Calculated properties

amorphous InGaZnO4 of low density (5.53 g/cm³), In atom (neighbours O at 2.13, 2.13, 2.17, 2.19, 2.24 and 2.25 Å; nearest metal Ga at 3.10 Å; 5.23 Å from the defect) at an O vacancy (charge +1; the missing O was bonded to 1 In, 1 Ga and 1 Zn; nearest metals In at 2.3 Å, Zn at 2.3 Å, Ga at 2.6 Å, Zn at 3.2 Å and Zn at 3.4 Å) by LAK on r2SCAN geometries (remark: not checked against measurements; a learned potential made the glass; it may ionize in a larger cell; the isotropic part lacks core polarization) -> isotropic ¹¹⁵In HFCC 79.2 MHz, ¹¹⁵In A-tensor principal value (smallest by absolute value) 78.4 MHz, intermediate-magnitude principal value of the ¹¹⁵In hyperfine tensor 79.2 MHz, largest-magnitude principal value of the ¹¹⁵In hyperfine tensor 80.1 MHz